reaction Co(iPr-dad)2* → Co(CH3CH(CH3)NCHCNCH(CH3)CH3)(iPr-dad)* + H* on Si-terminated CoSi2(111) precovered with 6.1 Co per nm², 1.49 nm² cell, iPr-dad: 1,4-diisopropyl-1,4-diazabutadiene by RPBE//rev-vdW-DF2 (remark: the reactant is unbound in this method, so this means little) => activation barrier from the adsorbed reactant 0.23 eV
decomposition of surface-bound (CH3)3CNH2 to surface-bound CH3C(CH2)(CH3)NH2 and H on Ru(0001) with 7.9 coadsorbed NH per nm², 1.02 nm² cell by RPBE//rev-vdW-DF2 (remark: the layer rearranges into a higher form than its reference, and a lower one may exist; the reactant is unbound in this method, so this means little) => activation barrier from the adsorbed reactant 1.19 eV
decomposition of surface-bound N2O to surface-bound N2 and O on Ir(111) with 2.9 coadsorbed PF3 per nm², 1.03 nm² cell by r2SCAN+rVV10//rev-vdW-DF2 (remark: the same calculation in rev-vdW-DF2 missed its lab check on clean surfaces' barriers) => activation barrier from the adsorbed reactant 0.09 eV, reverse activation barrier from the separately adsorbed products 2.41 eV, energy of the transition state relative to the gas-phase reactant -0.73 eV, energy of the transition state less that on the clean surface, both relative to the gas -0.03 eV
H–N bond cleavage in adsorbed NH on Rh(100), leaving H* and N* by rev-vdW-DF2 (remark: this method missed its lab check) => activation barrier from the adsorbed reactant 1.38 eV
reaction Al(CH3CH(CH2)CH3)3* → Al(CH3CH(CH2)CH3)2* + CH3CH(CH2)CH3* on Al-terminated RuAl(100) precovered with 1.9 CH3CH(CH2)CH3 per nm², 1.61 nm² cell by optB88-vdW//rev-vdW-DF2 (remark: the same calculation in rev-vdW-DF2 missed its lab check on clean surfaces' barriers) => activation barrier from the adsorbed reactant 0.73 eV
the reaction Ni(CH2CHCH2)(Cp)* → Ni(CH2CHCH2)* + (Cp)* on Ni/Si-terminated NiSi(111) precovered with 4.3 I per nm², 1.16 nm² cell by rev-vdW-DF2 (remark: this method missed its lab check on clean surfaces' barriers; the layer rearranges into a higher form than its reference, and a lower one may exist; DFT didn't follow the whole path) => activation barrier from the adsorbed reactant 0.69 eV
reaction Al(C2H5)(Cp)* → Al(C2H5)* + (Cp)* on Al/Cu-terminated θ-CuAl2(101) by r2SCAN+rVV10//rev-vdW-DF2 (remark: the same calculation in rev-vdW-DF2 missed its lab check) => activation barrier from the adsorbed reactant 0.24 eV
SiH3Cl* → SiH2Cl* + H* on Co/Si-terminated CoSi(100) with 0.6 iPr-dad per nm², 1.56 nm² cell, iPr-dad: 1,4-diisopropyl-1,4-diazabutadiene by RPBE//rev-vdW-DF2 (remark: it may split as it lands) => activation barrier from the adsorbed reactant 0.34 eV
the reaction ScCp3* → ScCp2* + (Cp)* on Sc/Si-terminated ScSi(010) (axes c < a < b) by optB88-vdW//rev-vdW-DF2 (remark: the same calculation in rev-vdW-DF2 missed its lab check; an adsorbate's ring lies on the surface, and has nearly left its metal; only an estimate, as no saddle converged) => activation barrier from the adsorbed reactant 0.02 eV
the reaction CCHCHCHC* → CHCHCHC* + C* on Ru/Si-terminated CsCl-type RuSi(110) precovered with 14.4 Si per nm², 0.97 nm² cell by rev-vdW-DF2 (remark: this method missed its lab check on clean surfaces' barriers; the surface itself rearranges; the barrier may be too high, as the path starts above the reactants' lowest state; the layer rearranges into a higher form than its reference, and a lower one may exist) => activation barrier from the adsorbed reactant 1.72 eV, reverse activation barrier from the separately adsorbed products 0.95 eV
the reaction CH3CHCH2* → CH2CHCH2* + H* on N/Ti-terminated TiN(100) by rev-vdW-DF2 (remark: this method missed its lab check) => activation barrier from the adsorbed reactant 1.10 eV, energy of the transition state relative to the gas-phase reactant 0.57 eV
reaction Zr(N(CH3)2)4* → Zr(CH3NCH2)(N(CH3)2)3* + H* on Al-terminated D023-ZrAl3(110) by rev-vdW-DF2 (remark: this method missed its lab check; the barrier may be too low, as DFT didn't follow the whole path) => activation barrier from the adsorbed reactant 0.78 eV, energy of the transition state relative to the gas-phase reactant -1.78 eV
the reaction acac* → CH3C(O)CHC(CH2)O* + H* on Al-terminated Ni2Al3(10-11), acac: acetylacetonate by rev-vdW-DF2 (remark: this method missed its lab check) => activation barrier from the adsorbed reactant 0.81 eV
the reaction CH3N(CH3)CHC(CH3)O* → N(CH3)2* + CH3C(CH)O* on Al/Cu-terminated η2-CuAl(001) (axes b < c < a) by rev-vdW-DF2 (remark: this method missed its lab check) => activation barrier from the adsorbed reactant 0.68 eV
SiH3CH3* → SiH2CH3* + H* on Si-terminated Mo3Si(110) with 17.7 Si/nm² preadsorbed, 1.35 nm² cell by RPBE//rev-vdW-DF2 (remark: the search may have missed a lower arrangement of the layer; the reactant is unbound in this method, so this means little) => activation barrier from the adsorbed reactant 0.76 eV
the reaction SiH2I2* → SiH2I* + I* on Si-terminated MnP-type RhSi(011) (axes b < a < c) precovered with 4.4 CH2CHCH2 per nm², 1.58 nm² cell by optB88-vdW//rev-vdW-DF2 (remark: the same calculation in rev-vdW-DF2 missed its lab check on clean surfaces' barriers; the layer rearranges into a higher form than its reference, and a lower one may exist; a lower path may have been missed; the saddle is mainly another motion than the bond's breaking) => activation barrier from the adsorbed reactant 2.26 eV, reverse activation barrier from the separately adsorbed products 2.34 eV, energy of the transition state relative to the gas-phase reactant 1.62 eV
the reaction Si3H8* → SiH3SiH2SiH2* + H* on Si-terminated NiSi2(111) precovered with 1.7 PF3 per nm², 1.15 nm² cell by r2SCAN+rVV10//rev-vdW-DF2 (remark: the same calculation in rev-vdW-DF2 missed its lab check on clean surfaces' barriers; only an estimate, as no saddle converged) => activation barrier from the adsorbed reactant 0.66 eV, energy of the transition state relative to the gas-phase reactant 0.10 eV
reaction Mo((CH3)3CN)2Cl2* → Mo((CH3)3CN)Cl2* + (CH3)3CN* on Mo(110) precovered with 2.3 (CH3)3CN per nm², 1.75 nm² cell by optB88-vdW//rev-vdW-DF2 (remark: the same calculation in rev-vdW-DF2 missed its lab check on clean surfaces' barriers; it may split as it lands; the barrier may be too high, as the path starts above the reactants' lowest state) => activation barrier from the adsorbed reactant 1.66 eV
elementary step AlH(CH3)2Cl* + * → AlH(CH3)2* + Cl* on NiAl(100) with Al termination by rev-vdW-DF2 (remark: this method missed its lab check; a bond is so stretched that an adsorbate may be little more than its pieces) => activation barrier from the adsorbed reactant 0.19 eV
SiH2I2* dissociation into SiHI2* and H* on the Si-terminated (112) surface of tetragonal WSi2 with 5.6 preadsorbed I atoms per nm², 1.24 nm² cell by r2SCAN+rVV10//rev-vdW-DF2 (remark: the same calculation in rev-vdW-DF2 missed its lab check on clean surfaces' barriers; the surface itself rearranges; the layer has a lower arrangement that the search missed; the barrier may be too high, as the path starts above the reactants' lowest state; the layer rearranges into a higher form than its reference, and a lower one may exist; may include a further rebuilding of the surface; a lower path, on which other bonds change too, may exist) => activation barrier from the adsorbed reactant 2.51 eV
Hf(NH)F4(ads) → HfF4(ads) + NH(ads) on mixed-terminated (Hf/N) HfN(100) by RPBE//rev-vdW-DF2 => activation barrier from the adsorbed reactant 2.41 eV
decomposition of chemisorbed or physisorbed CH3CHCH2 to surface-bound CH3CHCH and H on Si/Ti-terminated Ti5Si3(0001) by RPBE//rev-vdW-DF2 (remark: the program warned about an electronic state) => activation barrier from the adsorbed reactant 0.86 eV, energy of the transition state relative to the gas-phase reactant -0.01 eV
SiH2Cl2* → SiHCl2* + H* elementary reaction on Si-terminated PtSi ((011) facet, axes b < a < c) with an Cl precoverage of 6.3 per nm², 1.58 nm² cell by r2SCAN+rVV10//rev-vdW-DF2 (remark: the same calculation in rev-vdW-DF2 missed its lab check on clean surfaces' barriers; the surface itself rearranges) => activation barrier from the adsorbed reactant 0.97 eV, reverse activation barrier from the separately adsorbed products 0.95 eV, energy of the transition state relative to the gas-phase reactant 0.66 eV
cyclo[C(CH3)(SiI2)CHCHCHCH]* → cyclo[C(CH3)(SiI)CHCHCHCH]* + I* on the Si-terminated HfSi(210) surface (b < c < a setting) by RPBE//rev-vdW-DF2 (remark: the top lies below the separated reactants or products) => activation barrier from the adsorbed reactant -0.27 eV
dissociation of adsorbed Ta(CH3O)4(NH3) to adsorbed Ta(CH3O)4 and NH3 on N-terminated ε-TaN(10-11) by r2SCAN+rVV10//rev-vdW-DF2 (remark: the same calculation in rev-vdW-DF2 missed its lab check) => activation barrier from the adsorbed reactant 0.69 eV
the reaction CHCHCHCHC* → CCHCHCHC* + H* on Si-terminated Mo5Si3(110) by optB88-vdW//rev-vdW-DF2 (remark: the same calculation in rev-vdW-DF2 missed its lab check) => activation barrier from the adsorbed reactant 0.69 eV
the reaction Mo(NH2)(CO)4* → Mo(NH2)(CO)3* + CO* on Mo/N-terminated β-Mo2N(001) by RPBE//rev-vdW-DF2 (remark: a ligand is bound by another atom than usual; the barrier may be far too high, as the path may not begin at the reactant's lowest pose) => activation barrier from the adsorbed reactant 0.42 eV
the reaction TiCpCl3* → TiCpCl2* + Cl* on Al-terminated Al3Ti(110) precovered with 7.1 CH3 per nm², 1.4 nm² cell by r2SCAN+rVV10//rev-vdW-DF2 (remark: the same calculation in rev-vdW-DF2 missed its lab check on clean surfaces' barriers; an adsorbed state may be short-lived; the layer has a lower arrangement that the search missed; the saddle has no imaginary mode on a rigid slab; the program warned about an electronic state; the search may have missed a lower arrangement of the layer; the layer is metastable) => activation barrier from the adsorbed reactant 0.75 eV
Ni(CH2CHCH2)2* scission to Ni(CH2CHCH2)(CH2CCH2)* + H* over Ni-terminated δ-phase Ni2Si (100) (lattice axes b < a < c) carrying 2.9 preadsorbed N(CH3)2 per nm², 1.05 nm² cell by RPBE//rev-vdW-DF2 (remark: the layer rearranges into a higher form than its reference, and a lower one may exist; an adsorbed state may be short-lived; the reactant is unbound in this method, so this means little) => activation barrier from the adsorbed reactant 0.95 eV
CH2ICH* → CH2CH* + I* on W(110) by r2SCAN+rVV10//rev-vdW-DF2 (remark: the same calculation in rev-vdW-DF2 missed its lab check; the saddle is mainly another motion than the bond's breaking) => activation barrier from the adsorbed reactant 0.01 eV
SiH2Cl2* → SiHCl2* + H* on Si-terminated TaSi2(10-12) with 11.8 Si/nm² preadsorbed, 1.53 nm² cell by optB88-vdW//rev-vdW-DF2 (remark: the same calculation in rev-vdW-DF2 missed its lab check on clean surfaces' barriers) => activation barrier from the adsorbed reactant 0.81 eV, reverse activation barrier from the separately adsorbed products 1.84 eV, energy of the transition state relative to the gas-phase reactant 0.24 eV